First-principles data

orthorhombic Al6Mo8ReN18 (Amm2) was studied in r²SCAN, where its net spin moment equals 0.0 Bohr magnetons per atom.
Within DD-r²SCANH with spin-orbit coupling, orthorhombic Zn5S3F4 (C222_1) is found to have a calculated band gap of 4.2 eV.
Zr5Hg4C2N2 (R-3m) was studied in r²SCAN, where its mean atomic volume equals 17 Å^3/atom.
Within r²SCAN, tetragonal BaCoGa6 (P4/mmm) is found to have a shear modulus μ of 34 GPa and a Young's modulus of 86 GPa.